Relaxed structures from a DFT study of Te on Sb's site at the Sb core of the 90° Shockley partial in AlSb (F-43m)

They can include metastable forms and reference structures, such as a clean host or a free molecule. Learned potentials proposed many of the starting structures, and made any amorphous part.

The defect in the dipole's cell (Al288Sb287Te, charge +1), relaxed in r2SCAN:
576
Lattice="21.3824 -21.4636 0.0156 23.9224 21.4636 -0.0279 0 0 17.4789" pbc="T T T"
Sb 22.252 -18.339 0.025
Al 24.747 -17.431 0.024
Sb 17.07 -14.75 0.025
Sb 24.629 -14.759 0.014
Al 19.594 -13.852 0.023
Al 27.114 -13.825 0.005
Sb 11.96 -11.191 0.028
Sb 19.56 -11.169 0.014
Al 22.085 -10.278 0.009
Sb 22.121 -7.598 0.006
Al 32.085 -6.817 0.01
Al 9.377 -6.687 0.021
Al 17.09 -6.697 0.004
Al 24.645 -6.699 -0.001
Sb 32.105 -4.17 -0.003
Sb 9.285 -3.999 0.025
Sb 17.218 -4.017 -0.001
Al 4.179 -3.131 0.02
Al 19.785 -3.127 -0.001
Sb 20.149 -0.464 -0.005
Sb 41.56 -0.457 0.027
Al 1.248 0.457 0.027
Sb 23.029 3.13 -0.009
Sb 38.589 3.078 0.034
Sb 15.63 3.267 -0.004
Al 25.573 4.036 -0.011
Al 41.104 4.031 0.014
Al 18.13 4.093 -0.005
Sb 33.339 6.616 0.023
Sb 18.201 6.747 0.002
Sb 25.692 6.712 -0.005
Al 20.704 7.63 -0.005
Al 28.233 7.589 -0.001
Al 35.879 7.558 0.014
Sb 20.724 10.296 0.003
Sb 28.27 10.274 0
Al 15.715 11.147 0.019
Al 23.231 11.193 -0.005
Al 30.805 11.159 0.014
Sb 23.188 13.868 -0.003
Sb 30.777 13.851 0.001
Al 18.16 14.743 0.015
Al 25.701 14.757 -0.006
Sb 25.586 17.435 -0.009
Al 20.521 18.338 0.009
Sb 39.43 -4.053 0.053
Al 34.592 -3.33 0.11
Te 34.326 -0.691 0.093
Sb 3.811 -0.458 0.084
Al 8.656 0.46 0.087
Al 33.319 3.901 0.061
Sb 15.68 13.806 0.055
Al 38.983 0.395 0.155
Al 15.104 0.678 0.285
Al 12.721 0.674 1.442
Sb 13.316 -3.904 2.034
Al 13.258 -6.616 2.127
Al 26.471 0.461 2.098
Sb 11.939 3.179 2.07
Al 7.065 4.09 2.148
Al 9.476 7.641 2.127
Sb 18.494 -18.326 2.214
Al 21 -17.42 2.211
Sb 20.874 -14.746 2.202
Sb 28.366 -14.717 2.174
Al 15.757 -13.892 2.21
Al 23.382 -13.851 2.196
Sb 15.751 -11.188 2.197
Sb 23.34 -11.177 2.191
Sb 30.832 -11.173 2.166
Al 10.696 -10.253 2.215
Al 18.289 -10.281 2.201
Al 25.847 -10.276 2.189
Al 33.353 -10.346 2.179
Sb 33.338 -7.702 2.176
Sb 18.33 -7.591 2.204
Sb 25.871 -7.605 2.184
Sb 10.708 -7.536 2.204
Al 20.873 -6.703 2.193
Al 28.383 -6.724 2.176
Sb 5.494 -4.007 2.212
Sb 21.005 -4.02 2.196
Sb 28.479 -4.049 2.171
Al 30.99 -3.175 2.181
Al 8.019 -3.066 2.246
Al 15.955 -3.082 2.163
Al 23.551 -3.112 2.177
Al 38.235 -3.045 2.237
Sb 31.342 -0.503 2.158
Sb 23.902 -0.444 2.16
Al 19.015 0.466 2.202
Al 42.82 0.47 2.177
Sb 4.61 3.118 2.192
Sb 19.294 3.132 2.182
Sb 26.84 3.125 2.161
Al 37.226 3.879 2.221
Al 21.81 4.04 2.178
Al 29.429 3.98 2.164
Al 14.388 4.161 2.157
Sb 37.143 6.603 2.195
Sb 21.926 6.713 2.18
Sb 29.511 6.673 2.175
Sb 14.452 6.8 2.184
Al 32.072 7.534 2.216
Al 16.966 7.625 2.186
Al 24.444 7.617 2.178
Sb 32.096 10.249 2.196
Sb 16.971 10.281 2.196
Sb 24.483 10.295 2.181
Al 19.469 11.181 2.185
Al 27.007 11.187 2.182
Sb 19.424 13.849 2.188
Sb 26.98 13.87 2.182
Al 21.92 14.752 2.182
Al 29.506 14.77 2.187
Sb 21.801 17.422 2.178
Al 24.293 18.326 2.174
Sb 23.968 21.001 2.177
Al 35.812 -6.766 2.252
Sb 35.799 -4.101 2.327
Sb 37.601 -0.465 2.264
Sb 16.505 -0.45 2.259
Al 5.097 0.465 2.255
Sb 34.587 2.972 2.268
Sb 7.702 -0.389 2.414
Al 33.919 0.366 2.519
Sb 12.768 -0.409 3.98
Al 39.091 0.424 4.237
Sb 14.505 -7.528 4.346
Sb 32.093 -4.257 4.338
Al 12.144 -3.021 4.272
Sb 27.575 -0.459 4.329
Al 30.086 0.443 4.269
Sb 15.561 3.131 4.319
Al 25.583 4.036 4.345
Al 10.742 4.133 4.284
Sb 10.725 6.784 4.301
Sb 22.258 -18.334 4.397
Al 24.752 -17.424 4.39
Sb 24.629 -14.756 4.382
Sb 17.082 -14.748 4.388
Al 19.604 -13.852 4.386
Al 27.126 -13.857 4.373
Sb 11.96 -11.198 4.393
Sb 19.568 -11.173 4.38
Sb 27.076 -11.194 4.37
Al 22.091 -10.282 4.376
Al 29.58 -10.322 4.354
Al 14.485 -10.242 4.371
Sb 29.573 -7.671 4.358
Sb 22.126 -7.605 4.372
Al 32.093 -6.887 4.36
Al 17.067 -6.665 4.384
Al 24.644 -6.7 4.367
Al 9.45 -6.569 4.392
Sb 39.476 -4.06 4.378
Sb 17.163 -3.973 4.393
Sb 24.766 -4.026 4.361
Sb 9.476 -3.832 4.396
Al 4.153 -3.143 4.388
Al 19.753 -3.108 4.375
Al 27.29 -3.13 4.352
Sb 3.8 -0.468 4.389
Sb 41.643 -0.452 4.368
Sb 20.125 -0.443 4.434
Al 1.265 0.466 4.376
Al 15.272 0.455 4.427
Al 22.69 0.466 4.37
Sb 23.039 3.131 4.359
Sb 30.672 3.075 4.377
Sb 38.61 3.09 4.391
Sb 8.247 3.253 4.36
Al 18.065 4.029 4.362
Al 41.121 4.038 4.368
Sb 33.336 6.593 4.418
Sb 18.172 6.7 4.368
Sb 25.704 6.717 4.356
Al 35.877 7.548 4.378
Al 20.68 7.6 4.363
Al 28.245 7.606 4.353
Al 13.221 7.656 4.365
Sb 13.212 10.3 4.366
Sb 20.711 10.271 4.364
Sb 28.292 10.298 4.361
Al 15.724 11.153 4.378
Al 23.218 11.177 4.366
Al 30.831 11.204 4.369
Sb 15.699 13.807 4.395
Sb 23.178 13.852 4.366
Sb 30.838 13.914 4.364
Al 18.18 14.739 4.374
Al 25.689 14.745 4.365
Sb 25.568 17.421 4.361
Al 20.56 18.338 4.368
Al 34.524 -3.31 4.54
Al 33.318 3.869 4.459
Al 8.805 0.666 4.668
Sb 34.09 -0.689 5.057
Al 11.186 0.666 5.817
Sb 31.415 -0.663 6.284
Sb 30.835 -11.174 6.539
Al 28.378 -6.75 6.545
Al 13.254 -6.613 6.55
Sb 28.454 -4.085 6.54
Sb 21.011 -4.024 6.548
Sb 13.309 -3.898 6.539
Al 30.973 -3.285 6.51
Al 23.554 -3.115 6.546
Sb 38.012 -0.481 6.486
Al 26.426 0.485 6.522
Al 42.856 0.476 6.54
Sb 19.272 3.119 6.549
Sb 26.817 3.144 6.539
Sb 11.921 3.172 6.45
Al 21.799 4.027 6.541
Al 29.387 4.028 6.529
Al 14.413 4.06 6.513
Sb 14.44 6.721 6.531
Sb 21.92 6.705 6.547
Sb 29.495 6.709 6.547
Al 9.483 7.635 6.501
Al 16.945 7.605 6.549
Al 24.442 7.604 6.542
Sb 24.48 10.283 6.548
Al 19.467 11.159 6.549
Al 27.005 11.172 6.547
Sb 19.433 13.824 6.544
Sb 26.971 13.854 6.548
Al 29.496 14.746 6.545
Sb 18.484 -18.326 6.588
Al 20.996 -17.424 6.585
Sb 20.869 -14.749 6.576
Sb 28.366 -14.712 6.572
Al 23.38 -13.857 6.57
Al 15.802 -13.844 6.57
Sb 15.77 -11.154 6.553
Sb 23.336 -11.183 6.564
Al 10.696 -10.254 6.574
Al 18.307 -10.27 6.562
Al 25.843 -10.283 6.552
Al 33.345 -10.319 6.567
Sb 33.341 -7.672 6.568
Sb 18.343 -7.587 6.555
Sb 25.864 -7.615 6.552
Sb 10.707 -7.538 6.574
Al 35.848 -6.83 6.611
Al 20.882 -6.701 6.555
Sb 5.471 -4.036 6.564
Al 38.249 -3.164 6.562
Al 7.99 -3.091 6.564
Al 15.921 -3.05 6.6
Sb 23.898 -0.449 6.551
Al 4.918 0.47 6.602
Al 18.834 0.464 6.612
Sb 4.605 3.136 6.564
Al 37.31 4.006 6.578
Al 7.074 4.095 6.574
Sb 37.2 6.694 6.564
Al 32.054 7.568 6.57
Sb 16.963 10.266 6.56
Sb 32.089 10.272 6.558
Al 21.924 14.748 6.554
Sb 21.816 17.422 6.552
Al 24.306 18.333 6.553
Sb 24.018 21.014 6.557
Sb 35.829 -4.183 6.662
Sb 7.422 -0.458 6.667
Sb 34.766 3.068 6.665
Sb 16.221 -0.376 6.765
Al 35.557 0.49 6.946
Sb 11.146 -0.441 8.344
Al 11.808 -3.053 8.636
Sb 27.739 -0.449 8.634
Al 30.335 0.454 8.553
Al 10.75 4.114 8.643
Al 27.124 -13.811 8.745
Sb 27.092 -11.15 8.74
Al 14.496 -10.269 8.742
Al 22.088 -10.275 8.748
Al 29.604 -10.278 8.724
Sb 14.535 -7.571 8.714
Sb 22.123 -7.596 8.745
Sb 29.623 -7.613 8.73
Al 32.137 -6.752 8.745
Al 17.089 -6.696 8.744
Al 24.647 -6.697 8.737
Sb 32.199 -4.079 8.735
Sb 39.483 -4.117 8.729
Sb 17.215 -4.016 8.739
Sb 24.774 -4.017 8.731
Al 19.781 -3.125 8.739
Al 27.304 -3.111 8.714
Sb 20.144 -0.461 8.736
Sb 41.685 -0.465 8.732
Al 39.169 0.438 8.667
Al 22.676 0.471 8.72
Sb 8.303 3.134 8.732
Sb 23.026 3.134 8.731
Sb 30.7 3.11 8.685
Sb 15.63 3.266 8.735
Al 25.569 4.041 8.725
Al 18.129 4.096 8.732
Sb 25.689 6.717 8.733
Sb 10.715 6.763 8.682
Sb 18.199 6.751 8.736
Al 13.223 7.611 8.715
Al 20.704 7.63 8.733
Al 28.23 7.596 8.737
Al 35.877 7.568 8.743
Sb 13.217 10.258 8.718
Sb 20.723 10.297 8.739
Sb 28.268 10.279 8.739
Al 23.232 11.189 8.736
Al 30.804 11.16 8.747
Sb 23.19 13.863 8.74
Sb 30.775 13.852 8.739
Al 18.188 14.687 8.731
Al 25.703 14.754 8.738
Sb 25.59 17.432 8.739
Al 20.557 18.317 8.738
Sb 22.261 -18.335 8.771
Al 24.755 -17.424 8.768
Sb 24.639 -14.75 8.755
Sb 17.074 -14.744 8.762
Al 19.6 -13.848 8.761
Sb 11.959 -11.183 8.765
Sb 19.563 -11.167 8.754
Al 9.376 -6.685 8.761
Sb 9.283 -3.998 8.765
Al 4.183 -3.133 8.766
Sb 3.829 -0.459 8.838
Al 1.276 0.463 8.795
Al 8.653 0.459 8.829
Sb 38.601 3.084 8.769
Al 33.315 3.938 8.784
Al 41.121 4.04 8.751
Sb 33.331 6.643 8.755
Al 15.723 11.128 8.753
Sb 15.697 13.783 8.786
Al 34.724 -3.281 8.896
Al 15.104 0.678 9.025
Sb 35.274 -0.673 9.395
Al 12.721 0.672 10.179
Sb 37.875 -0.657 10.727
Sb 13.316 -3.901 10.774
Sb 31.3 -0.501 10.804
Al 26.467 0.467 10.831
Sb 11.939 3.176 10.809
Sb 20.874 -14.745 10.943
Sb 28.364 -14.718 10.914
Al 15.755 -13.893 10.946
Al 23.384 -13.849 10.936
Sb 15.749 -11.188 10.935
Sb 23.342 -11.175 10.929
Sb 30.828 -11.177 10.905
Al 33.348 -10.357 10.914
Al 18.288 -10.282 10.94
Al 25.85 -10.272 10.927
Sb 33.335 -7.714 10.912
Sb 18.329 -7.591 10.942
Sb 25.876 -7.601 10.92
Sb 10.708 -7.532 10.943
Al 20.871 -6.703 10.931
Al 28.389 -6.719 10.909
Al 13.258 -6.613 10.867
Sb 21.004 -4.02 10.933
Sb 28.485 -4.043 10.9
Al 38.263 -3.297 10.935
Al 30.999 -3.178 10.907
Al 15.955 -3.08 10.904
Al 23.549 -3.11 10.913
Sb 23.9 -0.443 10.895
Al 19.016 0.469 10.945
Al 42.812 0.476 10.935
Sb 4.611 3.117 10.937
Sb 19.293 3.136 10.922
Sb 26.837 3.13 10.897
Al 37.189 3.887 10.938
Al 21.81 4.043 10.921
Al 29.422 3.99 10.901
Al 7.065 4.089 10.889
Al 14.389 4.158 10.896
Sb 37.136 6.608 10.925
Sb 21.924 6.717 10.923
Sb 29.508 6.681 10.914
Sb 14.453 6.796 10.922
Al 9.475 7.637 10.865
Al 16.968 7.618 10.926
Al 24.444 7.617 10.921
Sb 16.974 10.272 10.938
Sb 24.482 10.295 10.926
Sb 32.093 10.261 10.934
Al 19.472 11.173 10.929
Al 27.007 11.186 10.926
Sb 19.427 13.839 10.935
Sb 26.979 13.869 10.928
Al 21.922 14.745 10.927
Al 29.506 14.767 10.929
Sb 21.803 17.418 10.928
Al 24.293 18.326 10.921
Sb 23.96 21.001 10.934
Sb 18.497 -18.322 10.956
Al 21.006 -17.417 10.955
Al 10.696 -10.249 10.953
Al 35.833 -6.867 11.011
Sb 5.494 -4.01 10.958
Al 8.019 -3.067 10.989
Sb 16.506 -0.448 11
Al 5.1 0.465 11.01
Sb 34.534 3.038 11.019
Al 32.065 7.551 10.952
Sb 35.802 -4.223 11.104
Sb 7.704 -0.39 11.16
Al 33.76 0.457 11.249
Sb 12.767 -0.409 12.719
Al 12.145 -3.021 13.013
Al 30.097 0.443 12.97
Al 10.743 4.129 13.023
Sb 10.723 6.779 13.039
Sb 22.257 -18.335 13.141
Al 24.751 -17.425 13.132
Sb 17.067 -14.759 13.126
Sb 24.626 -14.758 13.122
Al 19.594 -13.861 13.125
Al 27.123 -13.859 13.113
Sb 11.961 -11.195 13.131
Sb 19.563 -11.18 13.119
Sb 27.073 -11.196 13.109
Al 22.087 -10.286 13.114
Al 29.576 -10.325 13.093
Al 14.486 -10.241 13.111
Sb 29.566 -7.674 13.095
Sb 22.123 -7.608 13.109
Sb 14.506 -7.527 13.085
Al 32.087 -6.896 13.094
Al 17.068 -6.664 13.124
Al 24.642 -6.702 13.102
Al 9.452 -6.571 13.134
Sb 32.08 -4.265 13.07
Sb 17.165 -3.972 13.132
Sb 24.765 -4.026 13.094
Sb 9.478 -3.833 13.137
Al 4.148 -3.143 13.133
Al 19.755 -3.107 13.115
Al 27.288 -3.127 13.082
Sb 3.784 -0.47 13.138
Sb 27.58 -0.455 13.056
Sb 41.497 -0.46 13.054
Al 38.905 0.448 13.058
Al 1.243 0.461 13.137
Al 22.699 0.464 13.114
Sb 15.561 3.131 13.06
Sb 23.04 3.13 13.1
Sb 30.666 3.08 13.111
Sb 38.565 3.11 13.113
Sb 8.249 3.251 13.1
Al 18.066 4.029 13.103
Al 25.586 4.033 13.089
Al 41.108 4.024 13.103
Sb 18.172 6.7 13.112
Sb 25.705 6.715 13.098
Al 13.219 7.649 13.103
Al 20.679 7.604 13.109
Al 28.247 7.602 13.099
Al 35.875 7.553 13.118
Sb 13.208 10.292 13.104
Sb 20.707 10.277 13.116
Sb 28.293 10.295 13.104
Al 15.728 11.118 13.131
Al 23.216 11.178 13.111
Al 30.831 11.203 13.114
Sb 23.174 13.854 13.116
Sb 30.84 13.913 13.106
Al 18.179 14.709 13.13
Al 25.685 14.745 13.11
Sb 25.562 17.422 13.11
Al 20.539 18.335 13.106
Sb 39.468 -4.087 13.164
Sb 20.131 -0.442 13.174
Al 15.272 0.456 13.167
Al 33.292 3.925 13.211
Sb 33.325 6.632 13.164
Sb 15.706 13.764 13.167
Al 34.507 -3.312 13.257
Al 8.809 0.665 13.41
Sb 33.991 -0.688 13.67
Al 11.189 0.666 14.559
Sb 31.369 -0.677 15.014
Al 30.95 -3.308 15.246
Sb 11.922 3.174 15.19
Al 9.481 7.629 15.238
Sb 18.462 -18.335 15.324
Al 20.98 -17.434 15.321
Sb 20.857 -14.758 15.315
Sb 28.364 -14.716 15.311
Al 23.37 -13.865 15.309
Al 15.798 -13.848 15.313
Sb 15.769 -11.157 15.292
Sb 23.327 -11.19 15.302
Sb 30.829 -11.181 15.277
Al 10.698 -10.257 15.317
Al 18.306 -10.272 15.302
Al 25.835 -10.291 15.291
Al 33.34 -10.329 15.303
Sb 33.322 -7.684 15.307
Sb 18.344 -7.589 15.294
Sb 25.852 -7.622 15.289
Sb 10.709 -7.54 15.314
Al 28.364 -6.758 15.281
Al 20.884 -6.702 15.293
Al 13.255 -6.614 15.29
Sb 28.43 -4.092 15.273
Sb 5.473 -4.037 15.304
Sb 21.015 -4.024 15.287
Sb 13.311 -3.899 15.279
Al 38.207 -3.17 15.335
Al 7.991 -3.092 15.304
Al 23.56 -3.116 15.285
Al 15.923 -3.05 15.34
Sb 23.916 -0.451 15.292
Sb 37.928 -0.491 15.327
Al 4.92 0.469 15.339
Al 26.451 0.476 15.271
Al 42.718 0.453 15.285
Sb 4.606 3.134 15.303
Sb 19.273 3.118 15.29
Sb 26.821 3.137 15.282
Al 21.8 4.025 15.282
Al 29.393 4.012 15.28
Al 37.289 4.008 15.336
Al 7.074 4.093 15.313
Al 14.413 4.061 15.253
Sb 14.44 6.722 15.272
Sb 21.921 6.703 15.288
Sb 29.499 6.696 15.292
Sb 37.195 6.694 15.303
Al 16.946 7.599 15.297
Al 24.444 7.602 15.284
Al 32.052 7.572 15.33
Sb 16.964 10.259 15.318
Sb 24.481 10.281 15.29
Sb 32.089 10.274 15.306
Al 19.462 11.17 15.302
Al 27.006 11.17 15.289
Sb 19.42 13.839 15.318
Sb 26.972 13.852 15.288
Al 29.497 14.744 15.286
Al 21.912 14.759 15.298
Sb 21.79 17.437 15.301
Al 24.284 18.339 15.293
Sb 23.924 21.013 15.286
Al 35.825 -6.835 15.354
Sb 35.786 -4.183 15.392
Sb 7.424 -0.459 15.407
Al 18.837 0.463 15.352
Sb 34.747 3.077 15.385
Sb 16.223 -0.376 15.504
Al 35.461 0.479 15.515
Sb 11.15 -0.442 17.084
Al 30.38 0.414 17.346
Al 11.809 -3.054 17.375
Sb 27.76 -0.456 17.392
Sb 30.706 3.081 17.434
Al 10.751 4.116 17.383
Sb 10.715 6.765 17.422
Sb 27.074 -11.168 17.479
Al 14.495 -10.272 17.483
Al 29.584 -10.307 17.463
Sb 29.578 -7.652 17.469
Sb 14.536 -7.574 17.454
Sb 24.775 -4.019 17.473
Al 27.304 -3.113 17.462
Al 22.684 0.466 17.458
Sb 8.305 3.135 17.471
Al 13.222 7.616 17.455
Sb 13.214 10.264 17.459
